formula	system	theory	remark	minimum Ru(ads)-Ru(surf) bond distance [Å]	r_max(Ru–N), adsorbate-internal bonds [Å]	r_max(C–N), adsorbate-internal bonds [Å]	C-C bond length of the adsorbed species [Å]
Ru(Me-amd) adsorbed on Ru(10-15) precovered with 13.3 O per nm²	1.35 nm² cell, Me-amd: N,N'-dimethylacetamidinate	rev-vdW-DF2	the layer rearranges into a higher form than its reference, and a lower one may exist; the search may have missed a lower arrangement of the layer	2.68	2.15	1.45	1.49